Computed values

crystal, theory, remark, result
"ZnSe/MgS interface, strained to GaAs (110)", HSE06+SOC, -, barrier height for electrons going from ZnSe to MgS 0.597 eV; barrier height for holes going from ZnSe to MgS 1.617 eV; calculated Eg(ZnSe) 2.318 eV; calculated Eg(MgS) 4.532 eV
film of In₆S₇(101) (P2₁/m) on InSe(0001) (P6̄m2), r²SCAN+rVV10, -, work of separation W_sep 0.21 J/m²; closest atomic contact across the interface 3.16 Å; interfacial dipole 0.34 eV
N-terminated diamond(111) contacted by Ni₂Si, r2SCAN meta-GGA, -, specific interface energy γi 5.05 J/m²
SiGe(100) contacted by NbPt₂, r²SCAN with HSE06 band edges, this method failed its lab check, Schottky barrier to the conduction band 0.72 eV; Schottky barrier to the valence band 0.32 eV
MgPdF₆(011̄2) (R3̄) covered by Ta₂O₅(100) (C2/c), r²SCAN+rVV10 with HSE06 band edges, -, barrier height for holes going from Ta₂O₅ to MgPdF₆ 2.11 eV; barrier height for electrons going from MgPdF₆ to Ta₂O₅ 2.56 eV
orthorhombic perovskite-structured LaScO₃(100) covered by Ni(111), r²SCAN+rVV10, -, metal–substrate distance 1.68 Å
"Si(100) contacted by NiSi₂, with Pt segregated at the interface", r2SCAN meta-GGA, -, specific interface energy γi 0.17 J/m²
CrFe in contact with a-ZrO₂, r2SCAN meta-GGA, a learned potential made the glass, "Φm,vac (separated metal slab) 4.249 eV; ideal work of separation with unrelaxed surfaces 3.143 J/m²"
Gd₃GaO₆(110) (Cmc2₁) covered by BaMg₂As₂(101̄1) (P3̄m1), r²SCAN+rVV10 with HSE06 band edges, 4f levels left out, barrier height for holes going from BaMg₂As₂ to Gd₃GaO₆ 3.08 eV; barrier height for electrons going from Gd₃GaO₆ to BaMg₂As₂ -0.68 eV
GaAs0.375Sb0.625/In0.6875Al0.3125As on InP(001), HSE06+SOC, -, barrier height for electrons going from GaAs₀.₃₇₅Sb₀.₆₂₅ to In₀.₆₈₇₅Al₀.₃₁₂₅As -0.254 eV; barrier height for holes going from GaAs₀.₃₇₅Sb₀.₆₂₅ to In₀.₆₈₇₅Al₀.₃₁₂₅As 0.610 eV; calculated Eg(GaAs₀.₃₇₅Sb₀.₆₂₅) 0.648 eV; calculated Eg(In₀.₆₈₇₅Al₀.₃₁₂₅As) 1.003 eV
NaN₃(011̄2) (R3̄m) covered by AgInS₂(103) (I4̄2d), r²SCAN+rVV10 with HSE06 band edges, -, barrier height for holes going from AgInS₂ to NaN₃ 1.17 eV; barrier height for electrons going from NaN₃ to AgInS₂ -2.62 eV
tugarinovite-structured WO₂(111) covered by Pt(001), r²SCAN+rVV10, -, metal–substrate distance 1.92 Å